DFT results

Q: What does LC-ωPBE-D3(BJ)/SMD//B3LYP-D4 with no outer waters give for the aqueous conversion of [Fe(C3H2O4)(H2O)4] (octahedral, quintet, ligand bound by 2 carboxyl O) to [Fe(C3H2O4)(H2O)5] (octahedral, quintet, ligand bound by 1 carboxyl O) (balanced by liquid water; ligand, in any protonation state: malonate) (remark: not checked against measurements)?
A: The standard ΔG at 25 °C is 27.3 kJ/mol.